DFT results

We ran r2SCAN on Hf3Mn2In in P4/mmm and found that its interband ε2 (0.5 eV) is 16, its interband ε2 (0.75 eV) is 30, its interband ε2 (1 eV) is 21, its interband ε2 (1.25 eV) is 22, its interband ε2 (1.5 eV) is 20 and its interband ε2 (2 eV) is 23. When Y2RuPdAl4 in Amm2 is calculated with r2SCAN, the interband ε2 (0.5 eV) is 63, the interband ε2 (0.75 eV) is 43, the interband ε2 (1 eV) is 27, the interband ε2 (1.25 eV) is 24, the interband ε2 (1.5 eV) is 20 and the interband ε2 (2 eV) is 15.